Simulation summary

[r2SCAN+rVV10 shifted to the HSE06 gap] BePH (space group C2/m): calculated optical absorption onset relative to Eg = 0.07 eV, direct absorption edge (α = 10 μm⁻¹) = 4.02 eV, direct-transition absorption coefficient α(589 nm) = 0.00 per μm, maximum theoretical PV efficiency for a 0.5-micrometer-thick absorber (direct absorption only) = 15.1 %
[r2SCAN+rVV10 shifted to the HSE06 gap] NaLiGeSe3 (space group Cmcm): calculated optical absorption onset relative to Eg = 0.51 eV, direct absorption edge (α = 10 μm⁻¹) = 3.22 eV, direct-transition absorption coefficient α(589 nm) = 3.6 per μm, maximum theoretical PV efficiency for a 0.5-micrometer-thick absorber (direct absorption only) = 16.8 %
[r2SCAN shifted to the HSE06 gap] CaP4 (space group P2_1/c): calculated optical absorption onset relative to Eg = 0.71 eV, direct absorption edge (α = 10 μm⁻¹) = 2.69 eV, direct-transition absorption coefficient α(589 nm) = 2.2 per μm, maximum theoretical PV efficiency for a 0.5-micrometer-thick absorber (direct absorption only) = 13.4 %
[r2SCAN+rVV10 shifted to the HSE06 gap] CsCu2Sc3Te6 (space group C2/m): calculated optical absorption onset relative to Eg = 0.52 eV, direct absorption edge (α = 10 μm⁻¹) = 1.78 eV, direct-transition absorption coefficient α(589 nm) = 25 per μm, maximum theoretical PV efficiency for a 0.5-micrometer-thick absorber (direct absorption only) = 13.6 %
[r2SCAN shifted to the HSE06 gap] CoPa2S6 (space group P2_1/c): calculated optical absorption onset relative to Eg = 0.17 eV, direct absorption edge (α = 10 μm⁻¹) = 1.43 eV, direct-transition absorption coefficient α(589 nm) = 39 per μm, maximum theoretical PV efficiency for a 0.5-micrometer-thick absorber (direct absorption only) = 27.0 %
[r2SCAN shifted to the HSE06 gap] SrAuF6 (space group C2/m): calculated optical absorption onset relative to Eg = 0.08 eV, direct absorption edge (α = 10 μm⁻¹) = 2.48 eV, direct-transition absorption coefficient α(589 nm) = 0.00 per μm, maximum theoretical PV efficiency for a 0.5-micrometer-thick absorber (direct absorption only) = 13.7 %
[r2SCAN+rVV10 shifted to the HSE06 gap] TeSe2 (space group R-3m): calculated optical absorption onset relative to Eg = 0.63 eV, direct absorption edge (α = 10 μm⁻¹) = 1.55 eV, direct-transition absorption coefficient α(589 nm) = 39 per μm, maximum theoretical PV efficiency for a 0.5-micrometer-thick absorber (direct absorption only) = 8.0 %
[r2SCAN+U shifted to the HSE06 gap] dicalcium manganate (Ca2MnO4) (space group I4/mmm): calculated optical absorption onset relative to Eg = 0.32 eV, direct absorption edge (α = 10 μm⁻¹) = 3.62 eV, direct-transition absorption coefficient α(589 nm) = 0.00 per μm, maximum theoretical PV efficiency for a 0.5-micrometer-thick absorber (direct absorption only) = 5.6 %
[r2SCAN+rVV10 shifted to the HSE06 gap] SrAs (space group Pbca): calculated optical absorption onset relative to Eg = 0.22 eV, direct absorption edge (α = 10 μm⁻¹) = 2.18 eV, direct-transition absorption coefficient α(589 nm) = 7.4 per μm, maximum theoretical PV efficiency for a 0.5-micrometer-thick absorber (direct absorption only) = 25.4 %
[r2SCAN+U shifted to the HSE06 gap] BaSrCeCrO6 (space group P1): calculated optical absorption onset relative to Eg = 0.63 eV, direct absorption edge (α = 10 μm⁻¹) = 3.83 eV, direct-transition absorption coefficient α(589 nm) = 0.00 per μm, maximum theoretical PV efficiency for a 0.5-micrometer-thick absorber (direct absorption only) = 7.4 %
[r2SCAN+rVV10 shifted to the HSE06 gap] BaAgScTe2Se (space group Cmcm): calculated optical absorption onset relative to Eg = 0.41 eV, direct absorption edge (α = 10 μm⁻¹) = 2.50 eV, direct-transition absorption coefficient α(589 nm) = 3.9 per μm, maximum theoretical PV efficiency for a 0.5-micrometer-thick absorber (direct absorption only) = 20.1 %
[r2SCAN shifted to the HSE06 gap] SrYAuS3 (space group Cmcm): calculated optical absorption onset relative to Eg = 0.11 eV, direct absorption edge (α = 10 μm⁻¹) = 3.53 eV, direct-transition absorption coefficient α(589 nm) = 0.00 per μm, maximum theoretical PV efficiency for a 0.5-micrometer-thick absorber (direct absorption only) = 8.9 %
[r2SCAN+U shifted to the HSE06 gap] Li2MnV(PO4)2F2 (space group P-1): calculated optical absorption onset relative to Eg = 0.06 eV, direct absorption edge (α = 10 μm⁻¹) = 2.55 eV, direct-transition absorption coefficient α(589 nm) = 0.00 per μm, maximum theoretical PV efficiency for a 0.5-micrometer-thick absorber (direct absorption only) = 7.9 %
[r2SCAN shifted to the HSE06 gap] RaHg2F8 (space group I422): calculated optical absorption onset relative to Eg = 0.03 eV, direct absorption edge (α = 10 μm⁻¹) = 2.39 eV, direct-transition absorption coefficient α(589 nm) = 0.00 per μm, maximum theoretical PV efficiency for a 0.5-micrometer-thick absorber (direct absorption only) = 3.0 %
[r2SCAN+rVV10 shifted to the HSE06 gap] Fr5CuO2Te (space group P4/mmm): calculated optical absorption onset relative to Eg = 1.61 eV, direct absorption edge (α = 10 μm⁻¹) = 3.58 eV, direct-transition absorption coefficient α(589 nm) = 0.053 per μm, maximum theoretical PV efficiency for a 0.5-micrometer-thick absorber (direct absorption only) = 4.0 %
[r2SCAN shifted to the HSE06 gap] BiCuS2 (space group Pm): calculated optical absorption onset relative to Eg = 0.43 eV, direct absorption edge (α = 10 μm⁻¹) = 2.02 eV, direct-transition absorption coefficient α(589 nm) = 12 per μm, maximum theoretical PV efficiency for a 0.5-micrometer-thick absorber (direct absorption only) = 20.1 %
[r2SCAN shifted to the HSE06 gap] Ag2HgNpO6 (space group P-1): calculated optical absorption onset relative to Eg = 0.13 eV, direct absorption edge (α = 10 μm⁻¹) = 0.94 eV, direct-transition absorption coefficient α(589 nm) = 14 per μm, maximum theoretical PV efficiency for a 0.5-micrometer-thick absorber (direct absorption only) = 23.7 %
[r2SCAN+rVV10 shifted to the HSE06 gap] TlSc2I6 (space group C2/m): calculated optical absorption onset relative to Eg = 0.19 eV, direct absorption edge (α = 10 μm⁻¹) = 1.48 eV, direct-transition absorption coefficient α(589 nm) = 0.21 per μm, maximum theoretical PV efficiency for a 0.5-micrometer-thick absorber (direct absorption only) = 23.8 %
[r2SCAN shifted to the HSE06 gap] K3OsBr2F6 (space group C2/m): calculated optical absorption onset relative to Eg = 0.10 eV, direct absorption edge (α = 10 μm⁻¹) = 5.74 eV, direct-transition absorption coefficient α(589 nm) = 0.24 per μm, maximum theoretical PV efficiency for a 0.5-micrometer-thick absorber (direct absorption only) = 11.4 %
[r2SCAN+U+rVV10 shifted to the HSE06 gap] RbMnBr4 (space group C2/c): calculated optical absorption onset relative to Eg = 0.30 eV, direct absorption edge (α = 10 μm⁻¹) = 1.09 eV, direct-transition absorption coefficient α(589 nm) = 20 per μm, maximum theoretical PV efficiency for a 0.5-micrometer-thick absorber (direct absorption only) = 19.1 %
[r2SCAN+rVV10 shifted to the HSE06 gap] KCuSe (space group Cmcm): calculated optical absorption onset relative to Eg = 0.10 eV, direct absorption edge (α = 10 μm⁻¹) = 2.69 eV, direct-transition absorption coefficient α(589 nm) = 0.00 per μm, maximum theoretical PV efficiency for a 0.5-micrometer-thick absorber (direct absorption only) = 9.7 %
[r2SCAN shifted to the HSE06 gap] RbRu(SO4)2 (space group C2/m): calculated optical absorption onset relative to Eg = 0.40 eV, direct absorption edge (α = 10 μm⁻¹) = 3.49 eV, direct-transition absorption coefficient α(589 nm) = 0.00 per μm, maximum theoretical PV efficiency for a 0.5-micrometer-thick absorber (direct absorption only) = 3.2 %
[r2SCAN+rVV10 shifted to the HSE06 gap] Tl3Ho2PuS6 (space group C2/m) (remark: 4f levels left out): calculated optical absorption onset relative to Eg = 0.39 eV, direct absorption edge (α = 10 μm⁻¹) = 3.79 eV, direct-transition absorption coefficient α(589 nm) = 0.00 per μm, maximum theoretical PV efficiency for a 0.5-micrometer-thick absorber (direct absorption only) = 4.7 %
[r2SCAN+U shifted to the HSE06 gap] V4O3F5 (space group Cm): calculated optical absorption onset relative to Eg = 0.16 eV, direct absorption edge (α = 10 μm⁻¹) = 1.11 eV, direct-transition absorption coefficient α(589 nm) = 26 per μm, maximum theoretical PV efficiency for a 0.5-micrometer-thick absorber (direct absorption only) = 26.3 %
[r2SCAN+rVV10 shifted to the HSE06 gap] Ba2LaGaTe5 (space group P-1): calculated optical absorption onset relative to Eg = 0.65 eV, direct absorption edge (α = 10 μm⁻¹) = 2.75 eV, direct-transition absorption coefficient α(589 nm) = 0.28 per μm, maximum theoretical PV efficiency for a 0.5-micrometer-thick absorber (direct absorption only) = 12.8 %
[r2SCAN shifted to the HSE06 gap] Li3LuAs2 (space group P-3m1): calculated optical absorption onset relative to Eg = 1.30 eV, direct absorption edge (α = 10 μm⁻¹) = 2.09 eV, direct-transition absorption coefficient α(589 nm) = 10 per μm, maximum theoretical PV efficiency for a 0.5-micrometer-thick absorber (direct absorption only) = 5.0 %
[r2SCAN+rVV10 shifted to the HSE06 gap] CsOsCl6 (space group R-3m): calculated optical absorption onset relative to Eg = 0.00 eV, direct absorption edge (α = 10 μm⁻¹) = 2.35 eV, direct-transition absorption coefficient α(589 nm) = 0.00 per μm, maximum theoretical PV efficiency for a 0.5-micrometer-thick absorber (direct absorption only) = 16.6 %
[r2SCAN+rVV10 shifted to the HSE06 gap] In2AlSb3 (space group I-4m2): calculated optical absorption onset relative to Eg = 0.13 eV, direct absorption edge (α = 10 μm⁻¹) = 1.99 eV, direct-transition absorption coefficient α(589 nm) = 17 per μm, maximum theoretical PV efficiency for a 0.5-micrometer-thick absorber (direct absorption only) = 27.4 %
[r2SCAN shifted to the HSE06 gap] Mn2TiS4 (space group C2/m): calculated optical absorption onset relative to Eg = 0.05 eV, direct absorption edge (α = 10 μm⁻¹) = 0.82 eV, direct-transition absorption coefficient α(589 nm) = 56 per μm, maximum theoretical PV efficiency for a 0.5-micrometer-thick absorber (direct absorption only) = 22.1 %
[r2SCAN+rVV10 shifted to the HSE06 gap] FrKPo2 (space group P-6m2): calculated optical absorption onset relative to Eg = 0.43 eV, direct absorption edge (α = 10 μm⁻¹) = 2.81 eV, direct-transition absorption coefficient α(589 nm) = 2.1 per μm, maximum theoretical PV efficiency for a 0.5-micrometer-thick absorber (direct absorption only) = 12.3 %
[r2SCAN+rVV10 shifted to the HSE06 gap] Ag3CuI4 (space group I-42m): calculated optical absorption onset relative to Eg = 0.02 eV, direct absorption edge (α = 10 μm⁻¹) = 3.92 eV, direct-transition absorption coefficient α(589 nm) = 0.00 per μm, maximum theoretical PV efficiency for a 0.5-micrometer-thick absorber (direct absorption only) = 13.1 %
[r2SCAN+rVV10 shifted to the HSE06 gap] KLaVS4 (space group P-1): calculated optical absorption onset relative to Eg = 0.11 eV, direct absorption edge (α = 10 μm⁻¹) = 1.96 eV, direct-transition absorption coefficient α(589 nm) = 20 per μm, maximum theoretical PV efficiency for a 0.5-micrometer-thick absorber (direct absorption only) = 23.4 %